First-principles data

1. amorphous SiO$_{2}$ surface with 4.1 OH groups per nm², gain peak (mostly the antisymmetric C-H stretch of CH3 bonded to O) in the infrared difference spectrum (after less before, reacting groups only, field normal to the surface, 20 cm-1 line width) of the step O-H* + O-Hf(OMe)3* → (O)2Hf(OMe)2* + MeOH (earlier: Hf(OMe)4 monomer binds at O-H and loses OMe as MeOH), in-plane cell area of 1.5 nm²: r2SCAN+rVV10 (remark: not checked against measurements; one small patch, and a learned potential made the glass; the product may have lower forms) IR intensity gained per cell (single-line equivalent at equal height) 9.6 km/mol
2. rhombohedral GaInO$_{4}$Zn (R3m, No. 160), point defect Gd$_\text{Ga}$, modeled as ordered, uncharged defects at 1E20/cm³: PBEsol (partly with r2SCAN force constants) + T-matrix and Boltzmann transport (remark: the same calculation in r2SCAN missed its lab check; the real, disordered material conducts heat much less well) average rate of phonon scattering by defects at 0.5 THz 0.018 ns⁻¹, average rate of phonon scattering by defects at 1 THz 0.41 ns⁻¹, average rate of phonon scattering by defects at 1.5 THz 4.1 ns⁻¹, average rate of phonon scattering by defects at 2 THz 50 ns⁻¹, average rate of phonon scattering by defects at 3 THz 62 ns⁻¹, average rate of phonon scattering by defects at 4 THz 32 ns⁻¹